1. C5Cl3BrOS (P21/c): rVV10 mean electron mass 3.83 electron masses
2. Co7Pt (Fm-3m), +3% biaxial strain in the (001) plane, other dimensions held: rMGGAC computed band gap 0.00 eV
3. ZnGa2SnO6 (R3), under uniaxial strain of +2% in the [11-20] direction: DFT (LDA) mean electron mass 0.20 electron masses
4. Sb3S3O2 (I4/mmm), (001) plane strained biaxially by -4.5%, remaining dimensions unchanged: r2SCAN+D3(BJ) energy relative to the unstrained cell 66.87 meV/atom, mean in-plane stress, positive in tension -14.03 GPa
5. Ta4N5 (I4/m), under uniaxial strain of -4.5% in the [100] direction, other dimensions fixed: CHGNet 0.3.0 (machine-learned potential) energy relative to the unstrained cell 20.57 meV/atom, uniaxial stress, positive in tension -14.25 GPa
6. K2SeCl2Br4 (I4/m): hybrid DFT (HSE06) energy of formation -1.02 eV per atom
7. B3N (Cmmm): r2SCAN+rVV10 computed band gap 0.00 eV
8. PtSi2O4 (P21/c), under uniaxial strain of -3% in the [100] direction, other dimensions fixed: hybrid DFT (HSE06) computed smallest direct gap 2.316 eV